Computed values

BeIn2SiS4 [P-1]
functional: r2SCAN
D_calc: 3.43 g cm⁻³
cohesive energy per atom: 3.85 eV atom⁻¹

TlCu3O2 [R-3m, rhombohedral]
functional: r2SCAN+U+rVV10
D_calc: 7.24 g cm⁻³

Y15Ge32 [P321, trigonal]
functional: r2SCAN
D_calc: 5.89 g cm⁻³
energy relative to the most stable decomposition products: 46 meV per atom
cohesive energy per atom: 4.57 eV atom⁻¹
DOS(EF): 0.22 per eV per atom

ZrPt [P63/mmc, hexagonal]
functional: r2SCAN
D_calc: 11.53 g cm⁻³
cohesive energy per atom: 6.67 eV atom⁻¹
DOS(EF): 0.709 per eV per atom

Co3NiIr2 [P-62m, hexagonal]
functional: r2SCAN
D_calc: 14.17 g cm⁻³
energy relative to the most stable decomposition products: -11 meV per atom
cohesive energy per atom: 5.54 eV atom⁻¹
DOS(EF): 0.57 per eV per atom

Ba40NbGeBi14O16 [I4/mmm, tetragonal]
functional: r2SCAN+rVV10
D_calc: 6.03 g cm⁻³
energy relative to the most stable decomposition products: 106 meV per atom
cohesive energy per atom: 4.32 eV atom⁻¹
DOS(EF): 0.00 per eV per atom

Ga15MoN16 [Cm]
functional: r2SCAN
D_calc: 6.13 g cm⁻³
energy relative to the most stable decomposition products: 108 meV per atom
cohesive energy per atom: 4.44 eV atom⁻¹

Mo4AgB4Sb [I-42m, tetragonal]
functional: r2SCAN
D_calc: 8.44 g cm⁻³
cohesive energy per atom: 5.61 eV atom⁻¹
DOS(EF): 0.38 per eV per atom

Pb8Cr7OsO32 [P1, triclinic]
functional: r2SCAN
D_calc: 6.38 g cm⁻³
energy relative to the most stable decomposition products: 20 meV per atom
cohesive energy per atom: 4.72 eV atom⁻¹

FeV3N4 [P-6m2, hexagonal]
functional: r2SCAN
D_calc: 6.49 g cm⁻³
energy relative to the most stable decomposition products: 43 meV per atom
cohesive energy per atom: 5.74 eV atom⁻¹
DOS(EF): 0.16 per eV per atom

Cs3TlLa4Ta4WO21 [Pm]
functional: PBEsol
D_calc: 6.53 g cm⁻³
energy relative to the most stable decomposition products: 73 meV per atom

Mg31TiIrV15O72 [P3, trigonal]
functional: r2SCAN
D_calc: 4.05 g cm⁻³
energy relative to the most stable decomposition products: 76 meV per atom
cohesive energy per atom: 5.58 eV atom⁻¹

NaGaSi2O6 [P43212, tetragonal]
functional: r2SCAN
D_calc: 3.09 g cm⁻³
energy relative to the most stable decomposition products: 34 meV per atom
cohesive energy per atom: 5.69 eV atom⁻¹

AgHg2InSe4 [Cm, monoclinic]
functional: r2SCAN+rVV10
D_calc: 6.93 g cm⁻³
energy relative to the most stable decomposition products: 29 meV per atom
cohesive energy per atom: 2.61 eV atom⁻¹

Hf2Zr5B4N4 [R3m, rhombohedral], NSP calculation
functional: r2SCAN
D_calc: 8.40 g cm⁻³
cohesive energy per atom: 7.13 eV atom⁻¹
DOS(EF): 0.409 per eV per atom

ZrNbFe3Rh [P-6m2, hexagonal]
functional: r2SCAN
D_calc: 8.53 g cm⁻³
cohesive energy per atom: 5.47 eV atom⁻¹
DOS(EF): 0.643 per eV per atom